gas-phase dissociative electron attachment e⁻ + HfMeCl → HfCl⁻ + CH3 by B2GP-PLYP-D3(BJ)//ωB97X-D3(BJ) (remark: not checked against measurements) → thermochemical threshold E_th(0 K) 2.70 eV
C solute atom at the Σ3 (111) symmetric tilt grain boundary about [1-10] in fcc Rh, solute concentration at the boundary of 1 atom/0.75 nm² by r²SCAN (remark: not checked against measurements; the host has moments that may be an artifact) → interstitial free-surface segregation energy relative to bulk Rh, solute left where the cleavage places it (negative when bound) -0.37 eV
otherwise H-covered Ge(001) with a (2×1) reconstruction, reaction Ge2H6(g) → GeH3* + GeH3* (dissociative adsorption; GeH3 goes to the Ge atom and GeH3 to the Si atom) at the two atoms of one dimer (bare Ge and bare Si), 2.56 nm² slab cell by transition-state theory on r2SCAN+rVV10 (remark: this method missed its lab check on barriers) → lg(r/s⁻¹) per free surface site, gas → TS, 1 Torr, 300 °C -0.7, lg(r/s⁻¹) per free surface site, gas → TS, 1 Torr, 400 °C -0.4, lg(r/s⁻¹) per free surface site, gas → TS, 1 Torr, 500 °C -0.1, log10 of the rate constant in s⁻¹ from the adsorbed state at 300 °C 5.7, log10 of the rate constant in s⁻¹ from the adsorbed state at 400 °C 6.6, log10 of the rate constant in s⁻¹ from the adsorbed state at 500 °C 7.4
amorphous HfO2 with 6.7 OH per nm², reaction MoO2Cl2 → MoO2Cl* + Cl* at a full inhibitor layer of (dimethylamino)trimethylsilane (bound by SiMe3(NMe2) + H* → SiC3H9* + C2H7N; 2.5 per nm²), 1.19 nm² cell by HSE06-D3(BJ)//r2SCAN+rVV10 (remark: not checked against measurements; one patch of a glass that a learned potential made) → transition-state energy referenced to the reactants at infinite separation -0.12 eV, E_a from the adsorbed state 1.31 eV, ΔE_TS, inhibited minus uninhibited surface, each at its best site 1.72 eV
gas-phase ion-pair formation e⁻ + Au(PMe3) → Au⁻ + PMe3⁺ + e⁻ by ωB97M-V//ωB97X-D3(BJ) (remark: not checked against measurements) → thermochemical threshold E_th(0 K) 7.15 eV
reaction Ru(EtCp)(dmpd)* → Ru(dmpd)* + (EtCp)* on Ru(0001) precovered with 7.5 O per nm², 1.59 nm² cell, dmpd: 2,4-dimethylpentadienyl by harmonic transition-state theory on rev-vdW-DF2 (remark: this method missed its lab check on clean surfaces' barriers; any barrier to entering the layer is left out; DFT didn't follow the whole path; may be too fast, as any rise to the separated fragments isn't counted) → log10 of the reactive sticking probability at 300 °C, assuming no blocking by the layer -5.7
LaF3(0001) facet, reaction La* + 3 F* + DME(g) → La vacancy + LaF3(DME)(g) (DME = 1,2-dimethoxyethane) at a top La atom (originally bonded to 9 F), lateral cell area of 1.33 nm² by RPBE//r2SCAN+rVV10 (remark: not checked against measurements) → overall reaction energy, normalized per atom removed 2.17 eV
amorphous indium-gallium oxide (3:1 In:Ga), O atom (neighbours Ga at 1.84 Å (which has 4 O), In at 2.10 Å (6 O), In at 2.17 Å (6 O); 2.51 Å from the defect) at an O vacancy (charge 0; the missing O was bonded to 1 In and 2 Ga; nearest metals Ga at 1.5 Å, In at 1.9 Å, Ga at 2.4 Å, Ga at 2.7 Å and Ga at 3.5 Å) by LAK with a full core hole on r2SCAN geometries (remark: such values missed their lab check; a learned potential made the glass) → O K-edge absorption onset shift relative to the same atom without the defect -0.40 eV, shift in the center of gravity of the O K-edge absorption relative to the same atom without the defect -0.33 eV